| Formula | Space group | Functional | Remark | Ratio of bulk to shear moduli (K/G) | Speed of sound (longitudinal) [km s⁻¹] | Transverse elastic wave velocity vt [km s⁻¹] | Average acoustic velocity [km s⁻¹] | θ_Debye [K] | Minimum phonon thermal conductivity [W/(m·K)] |
|---|---|---|---|---|---|---|---|---|---|
| MgZrTi | Cmcm, no. 63 | r2SCAN | metallic, and in good metals electrons carry most of the heat | 2.33 | 5.03 | 2.63 | 2.94 | 317 | 0.75 |